Calculated properties

compound & symmetry & functional & atomic volume [Å³ per atom] \\
\hline
ZrTi3N4 & Cmmm & GFN1-xTB (tight binding) & 9.4 \\